Calculated properties

Crystal, Symmetry, Functional, Result
rhombohedral Ba4NpPu3O12, R-3, r2SCAN+U, site moments (Np) -2.60 μB; site moments (Pu) 3.57 μB
monoclinic Ca4RhPt, C2/c, r2SCAN, calculated band gap with spin-orbit coupling 0.00 eV
tetragonal Ba8Si, I4/mmm, r2SCAN, shear modulus 4.3 GPa; Young's modulus 11.0 GPa; Poisson ratio 0.29; density 3.64 g/cm³; hydrostatic bulk modulus 7.7 GPa; universal anisotropy index 5.6
monoclinic NaIn(PO4)F, C2/c, r2SCAN, hole mass (at 10° from [101]) 2.6 m_e; hole mass (along b) 4.9 m_e; hole mass (at 2° from [10−1]) 14 m_e
tetragonal ScCuSb2, P4/nmm, r2SCAN, volume 21 Å³ per atom
monoclinic Na3FeRh2O6, C2/m, r2SCAN+U, energy above hull 0.0 meV/atom; density 5.53 g/cm³
orthorhombic NbPdAl, Cmcm, r2SCAN, quadrupole coupling size (Pd) 102 MHz; highest NQR line (Pd) 28.1 MHz; field gradient Vzz (Al) -0.81 ×10²¹ V/m²; field gradient's asymmetry (Al) 0.52; quadrupole coupling size (Al) 2.86 MHz; highest NQR line (Al) 0.819 MHz
La2GaAl3, Fmmm, r2SCAN, wavelength (dip in reflectance) 580 nm; reflectance (dip in reflectance) 46 %